Computed values

Task: estimate the HSE06 result for NaBeSb (P63/mmc).
Answer: computed minimum direct band gap 2.13 eV

Task: estimate the HSE06 result for AgGaV2O7 (C2).
Answer: computed minimum direct band gap 3.45 eV, density ρ 4.67 g cm⁻³ and energy relative to the most stable decomposition products 11 meV/atom

Task: estimate the HSE06 result for LiLa2CuO2Se2 (P4/nmm).
Answer: computed minimum direct band gap 2.73 eV and computed electronic band gap Eg with SOC included 2.63 eV

Q: What does HSE06 give for silver tetrachlorogallate (P-42c)?
A: The computed minimum direct band gap is 4.78 eV, the density ρ is 2.69 g cm⁻³ and the energy relative to the most stable decomposition products is -53 meV/atom.